DFT results

[PBEsol] HfZr2S3Se3 (P3m1): calculated band gap = 0.55 eV
[PBEsol] CuF3 (P6322), -3% equibiaxial strain in (10-10): calculated band gap = 0.00 eV